Computed values

trigonal Be2CdMgSe4 (P3m1); r2SCANh; calculated band gap: 2.66 eV
monoclinic Al2In2P3Sb (Cm); MACE-MPA-0+D3(BJ) (machine-learned potential); elastic Debye temperature: 307.4 K
monoclinic Al3BNP3 (Cm); r²SCAN; hole mass (harmonic mean over directions): 0.364 m_e; median energy of the optical transitions: 5.378 eV
D8m Si3W5, -0.8% biaxial strain in the (110) plane; r²SCAN; volume: 14.1 Å³/atom
rhombohedral N4NbRuTi2 (R3m); GGA-PBEsol; density of states within about 0.2 eV of the Fermi level: 0.322 states/eV per atom
monoclinic Ge3Ti2Zr2 (C2/m); PET-OMat-S (machine-learned potential) (remark: without LO-TO splitting); highest zone-center phonon: 302 cm-1
RaPtCl6 (R-3m), +1.5% biaxial strain in the (0001) plane; PET-MAD-S 1.6 (machine-learned potential); energy relative to the unstrained cell: 1.052 meV/atom; mean in-plane stress, positive in tension: 0.397 GPa
ThCuPO (P4/nmm), -2% biaxial strain in the (110) plane; r²SCAN; strain normal to the (110) plane: 1.724 %
trigonal GaGeP (P3m1); OFR2; median energy of the optical transitions: 3.935 eV
rhombohedral B2Ba2MnO6 (R-3m); SevenNet-l3i5 (machine-learned potential) (remark: not the ground state); volume: 13.5 Å³/atom
orthorhombic BiCu3O6 (Cmmm); SevenNet-l3i5 (machine-learned potential); formation energy: -0.64 eV/atom
CsSrSb (P63/mmc); r²SCAN; lowest optical phonon at the zone centre (negative if imaginary): 51.59 cm⁻¹
monoclinic Mo3Se6TaTe2 (Cm); r2SCAN+D3(BJ); density of states within about 0.4 eV of the Fermi level: 0.312 states/eV per atom
monoclinic AgAlLa4Zn2 (C2); WC (remark: doubtful: it includes the strain energy of another functional's geometry); formation energy: -0.24 eV/atom
cubic Co2Ta (Fd-3m), on the lattice of PuCo2; optPBE-vdW (remark: without LO-TO splitting); highest zone-center phonon: 323 cm-1
orthorhombic InPd (Cmcm); vdW-DF3-opt2; volume: 20.3 Å³/atom